DFT results

| compound | symmetry | case | theory | remark | result |
|---|---|---|---|---|---|
| Cs5Nb2S4Cl9 | No. 71 | Cl-site Te (TeCl) (site 2 of 3), on 1 of 18 sublattice sites | r²SCAN+D3(BJ) | - | M_tot per cell 1 Bohr magnetons; highest spin magnetic moment among all atomic sites 0.348 Bohr magnetons |
| Zr2Br3Cl3 | No. 189 | Br-site Te (TeBr), on 1 of 9 sublattice sites | HSE06+D3(BJ) | - | theoretical widest DOS gap near the Fermi level E_F 0.309 eV; theoretical E_gap (HOMO-LUMO) 0.000 eV |
| RbScTe2 | No. 194 | (11-20) slab, 10.6 Å thick layer | MACE-MPA-0+D3(BJ) (machine-learned potential) | - | specific surface energy 0.58 J m-2 |
| Mg4AuCu | No. 97 | neutral antisite Au on the Mg sublattice (AuMg), 48-atom supercell, elemental reference states | HSE06 | doubtful: it includes the strain energy of another functional's geometry | defect formation energy -0.24 eV |
| Mg3HgS4 | No. 31 | S-site P (PS) (site 1 of 3), on 1 of 16 sublattice sites | HSE06 | - | theoretical widest DOS gap near the Fermi level E_F 1.510 eV; theoretical E_gap (HOMO-LUMO) 1.358 eV; M_tot per cell 1 Bohr magnetons; highest spin magnetic moment among all atomic sites 0.318 Bohr magnetons |
| NiNbO4 | No. 12 | - | optPBE-vdW | doubtful: it includes the strain energy of another functional's geometry | formation energy per atom -2.04 eV atom⁻¹ |
| Ta4Ru5Zn | No. 123 | (110) slab, 8.9 Å thick layer | HSE06 | - | work function φ 4.73 eV |
| In6GaN2As5 | No. 160 | neutral As-site vacancy (VAs) (site 2 of 5), 42-atom supercell, elemental reference states | HSE06 | doubtful: it includes the strain energy of another functional's geometry | defect formation energy 1.79 eV |